| Formula | Symmetry | Case | Theory | Result | expt. |
|---|---|---|---|---|---|
| O₆Pt₂V | #87 | temperature: 300, grain: 50 | r²SCAN+U | share of the heat-carrying phonons' scattering that is by four-phonon collisions at 300 K by the Boltzmann equation in r2SCAN+U 2.6 %; free path beyond which half of the heat is carried at 300 K by the Boltzmann equation in r2SCAN+U 239.1 nm; share of the lattice thermal conductivity in r2SCAN+U at 300 K that is left in grains of 50 nm 24 % | - |
| SeSi₃Te₅ | #14 | - | r²SCAN | formation energy -0.17 eV per atom | - |
| molybdic oxide | #19 | - | HSE06 | calculated band gap 2.97 eV | MoO3 (α, orthorhombic, Pnma): optical gap 3.1 eV (powder, 298 K, approximate, UV-Vis diffuse reflectance) |
| CuNb₃ | #129 | (001) surface | r²SCAN | work function 4.63 eV | - |
| SnTa2MoSe3S3 | P63 | - | r²SCAN | formation energy -0.92 eV per atom | - |
| HfV3O9 | Cmc21 | - | r²SCAN+U | density 4.40 g/cm³; energy above competing phases 57 meV/atom | - |
| O₈PbSn₃ | #10 | - | r²SCAN+rVV10 | volume 12.5 Å³ per atom | - |
| rock-salt BaO | Fm-3m | temperature: 600 | Boltzmann equation in the hybrid HSE06 | mean width of the phonons, as a share of their frequency, at 600 K by the Boltzmann equation in HSE06 28.20 % | - |
| Co₃Ge₂Mn₃Te₄ | #187 | - | PBEsol | shear modulus 27 GPa; Young's modulus 70 GPa | - |
| As₂CoFe₂P₄ | #2 | - | r²SCAN | calculated band gap 0.55 eV | - |
| ordered W₀.₅Mo₀.₅O₃ | #2 | - | r²SCAN+U | static dielectric constant 51.4 | - |
| ordered CdSe₀.₅S₀.₅ | #33 | wavelength: 405, thickness: 500, diameter: 20, bias: 1.2, gap: HSE06, bands: semilocal | HSE06, with r²SCAN's spin-orbit correction | calculated band gap in the photodiode 1.82 eV | - |